rVV10 gives C4H6N4O3S2 in P-1 (at 6 GPa) a mean electron mass of 2.28 m_e. HSE12s gives CoPd2 in C2/m (spins alternating (010) planes) a density of states within about 0.4 eV of the Fermi level of 0.277 states/eV per atom and a largest spin moment on one atom of 2.669 μB. HSE06 predicts that the Ti-V-Rh compound TiVRh in P2/c has a density of states within about 0.4 eV of the Fermi level of 0.612 states/eV per atom. MACE-MPA-0 (machine-learned potential) gives the Np-Co compound NpCo2 in Fd-3m an energy of formation of -0.10 eV/atom. r²SCAN predicts that the Au-Cu-In-Bi compound AuCuIn2Bi4 in P3m1 has an energy of formation of 0.05 eV/atom. HSE06 gives SrSc2ZrO6 in P4/mmm an energy of formation of -2.98 eV/atom. HISS predicts that C3H3BrN2O3 in P21/m ((001) biaxial strain, ε = +1%) has a computed smallest direct gap of 4.724 eV. PET-OMat-S (machine-learned potential) gives the Co-Ni-Cu compound Co3Ni2Cu in P4mm a bulk modulus of 180 GPa. MACE-MPA-0+D3(BJ) (machine-learned potential) gives magnesium zirconium lead oxide (Mg2ZrPbO6) in R3 ((0001) biaxial strain, ε = +3%) a volume of 12.4 Å³/atom. PBEsol predicts that GeSi4C5 in P3m1 has an elastic Debye temperature of 1016 K and a hole mass (harmonic mean over directions) of 0.563 m_e. SevenNet-l3i5 (machine-learned potential) predicts that Cs4KCuO2Te in P4/mmm has an energy of formation of -1.05 eV/atom. HSE06+D3(BJ) predicts that ZnS2C2Se6F6 in R-3 has a computed band gap of 0.45 eV. r²SCAN gives PuO in R-3m (+2.4% uniaxial strain along [1-100], other dimensions held) a largest spin moment on one atom of 5.025 μB. vdW-DF-cx predicts that C7H5NS5 in P-1 (remark: doubtful: the cells may differ in a second way, such as a distortion that only some of them made, so their differences needn't come from the stated change) has a mean electron mass of 1.63 m_e. PBEsol gives ZrV2C in Cmcm (+1.2% biaxial strain in the (010) plane) a volume of 12.7 Å³/atom. HSE06 predicts that AlAsO4 in C2 has a density of 2.904 g/cm³, a mean distance to the nearest neighbour of 1.672 Å, a lattice constant a of 16.05 Å, a lattice constant b of 7.256 Å, a lattice constant c of 7.296 Å and a β of the conventional cell of 116.8 °. When AlAsO4 (P3121) is measured, the density is 3.25 g/cm³.